First-principles data

WC predicts that the (11-20) surface of InGaS3 (space group R3c) (12.7 Å film) (remark: doubtful: it includes the strain energy of another functional's geometry) has a specific surface energy of 0.3 J/m2.

SCAN predicts that the (001) face of B20 FeSi (4.4 Å film) (remark: doubtful: it includes the strain energy of another functional's geometry) has a specific surface energy of 2.8 J/m2.

PBE+D4 predicts that the (100) surface of θ-Al2O3 (space group C2/m) (11.6 Å film) (remark: doubtful: it includes the strain energy of another functional's geometry) has a specific surface energy of 1.0 J/m2. In the lab, Al2O3 (phase not stated) shows a mean surface energy of 0.905 J/m² (polycrystal).

DFT-PBE predicts that the (110) surface of Mn (space group Fm-3m) (5.0 Å film) (remark: doubtful) has a specific surface energy of 3.1 J/m2.

EAM (force field) gives the (001) face of MoSi2-type AlAu₂ (space group I4/mmm) (8.8 Å film) a specific surface energy of 1.4 J/m2.

PBEsol+D3(BJ) gives the (0001) face of corundum-type In₂O₃ (space group R3̄c) (9.7 Å film) (remark: doubtful: it includes the strain energy of another functional's geometry) a specific surface energy of 1.5 J/m2.

DFT-r2SCAN gives the (001) face of anatase HfO₂ (10.5 Å film) (remark: doubtful: it includes the strain energy of another functional's geometry) a specific surface energy of 1.5 J/m2.

PBE+D3(BJ) predicts that the (001) surface of CdO (space group Fm-3m) (7.2 Å film) (remark: doubtful: it includes the strain energy of another functional's geometry) has a specific surface energy of 0.9 J/m2. Experimentally, CdO (Fm-3m) has a mean surface energy of 0.5 J/m² (rough surface enthalpy from heat of dissolution of powder, heat of solution calorimetry).